{"formula": "vanadium molybdenum boride VMo3B4", "sg": "Cmc2_1", "case": "Cmc21 site ordering, fraction of unlike pairs = 50%", "xc": "LDA", "remark": "doubtful: it includes the strain energy of another functional's geometry", "energy relative to the Pm order [meV/atom]": 2.973}
{"formula": "TeAsBr", "sg": "P3m1", "xc": "r²SCAN+D3(BJ)", "energy of formation [eV per atom]": -0.34}
{"formula": "Y6Ru4ZnCd intermetallic", "sg": "P4/mmm", "case": "-2.25% [001] uniaxial strain", "xc": "PBEsol", "volume [Å³ per atom]": 20.2}
{"formula": "TlZn2I5", "sg": "C2", "xc": "r2SCAN", "volume [Å³ per atom]": 41.4}
{"formula": "Mn2NiIn3", "sg": "P4/mmm", "xc": "r2SCAN", "density of states within about 0.2 eV of the Fermi level [states/eV per atom]": 0.517, "spin polarisation near the Fermi level [%]": -37.83, "largest spin moment on one atom [μB]": 3.548}
{"formula": "Mn6CN2", "sg": "P-31m", "case": "at 15 GPa", "xc": "PBEsol+DMFT", "largest lasting moment of a d shell in the paramagnet [μB]": 1.117, "largest instantaneous moment of a d shell [μB]": 2.267, "mass enhancement of the quasiparticles": 2.508}
{"formula": "Ca3NiN2O", "sg": "P4/mmm", "xc": "HSE06", "remark": "not the ground state", "calculated band gap [eV]": 1.95}
{"formula": "Mg2Pb5S5Se2", "sg": "R3m", "xc": "LDA", "remark": "doubtful: the gap is so narrow that the bands may be inverted", "mean electron mass [electron masses]": 0.27}
{"formula": "RbUO3Cl", "sg": "P2_1/m", "case": "+1% [100] uniaxial strain", "xc": "PBEsol+SOC", "energy relative to the unstrained cell [meV/atom]": 0.283, "uniaxial stress, positive in tension [GPa]": 0.448}
{"formula": "SrZrSe3", "sg": "Pnma", "case": "-0.5% uniaxial strain along [001]", "xc": "MACE-MPA-0 (machine-learned potential)", "energy relative to the unstrained cell [meV/atom]": 0.131, "uniaxial stress, positive in tension [GPa]": -0.313}
{"formula": "SnPt3Te8", "sg": "P-3m1", "case": "+1% biaxial strain in the (0001) plane", "xc": "LDA", "density of states within about 0.4 eV of the Fermi level [states/eV per atom]": 0.405}
{"formula": "Al2PAs", "sg": "R3m", "xc": "r2SCAN", "volume [Å³ per atom]": 21.6}